Calculated properties

At the DFT-PBEsol level, Sc6In2N (space group #225) shows a mean density of states in a window of roughly ±0.2 eV centred on EF of 0.881 states/eV per atom.

At the HSE06+D3(BJ) level, Al2GaPAs2 (space group Imm2) (+4.5% shear strain between [100] and [001]) shows a calculated energy gap of 1.87 eV.

At the DFT-PBEsol level, La3O4At (space group #123) (remark: doubtful) shows a directional harmonic mean hole mass ⟨1/mh*⟩⁻¹ of 2.282 m_0.

According to DFT (r2SCAN), Au8Ag (space group #139) (+0.5% axial strain in the [110] direction) (remark: doubtful: the k-mesh, or the interpolation on it, may be too coarse) has an a-axis lattice constant of 10.50 Å, a lattice parameter c of 2.890 Å, a mean distance to the closest neighbouring atom of 2.853 Å, a minimum first-shell coordination distance d_min of Au of 2.850 Å, a maximum first-shell Au–neighbour separation r_max of 2.895 Å and a ⟨ε⊥⟩ of -0.146 %.

At the r2SCAN+D3(BJ)+SOC level, VWS2Se2 (space group P-3m1) shows a net magnetic moment μ of 0.16 μ_B/atom.

According to hybrid DFT (HSE06), GeAs4STe6 (space group P-3m1) (+1% biaxial strain in the (0001) plane) has a calculated energy gap of 0.49 eV.

According to MACE-MPA-0 (machine-learned potential), La2NiCuSi4 (space group #38) has a lowest q = 0 optical phonon frequency ν_opt (minus sign if imaginary) of 59.24 1/cm.

According to PET-OMat-S (machine-learned potential), MnAl (space group #221) has an atomic volume of 12.7 Å³ per atom.